Calculated properties

DFT (PBEsol) predicts that a (100)-oriented film of PdZrAs₂ (thickness ≈ 8 Å, indices referred to the ordered cell, Zn substituted for the outermost Pd) (remark: doubtful) has a WF of 4.56 eV.
HISS predicts that the (100) surface of HfV2P (Cmcm) (5.0 Å film) has a WF of 3.29 eV.
r²SCAN+SOC gives the (111) surface of ordered Ba₀.₅Sr₀.₅ (Fd-3m) (11.0 Å thick film) a WF of 2.50 eV.
HSE06 hybrid DFT predicts that the (101) surface of Ir₂AuSi₂ (I4/mmm) (10.4 Å thick film) has a WF of 4.60 eV.
mBEEF predicts that Vac(Ge)⁰ in a sheet of AlGeTe₃ (supercell of 40 atoms) (remark: doubtful) has a WF of 5.75 eV.
PBEsol+D3(BJ) gives the (110) surface of InAu2Sb (P4/mmm) (11.2 Å film) (remark: doubtful) a WF of 4.52 eV.
r2SCAN meta-GGA gives a (110) film of PdNi2Zn3 (about 8 Å thick, with Pt for the outermost Ni) a WF of 4.68 eV.
HSE06 hybrid DFT gives the (101) surface of Rh4CuAl5 (P4/mmm) (11.6 Å film) a WF of 3.77 eV.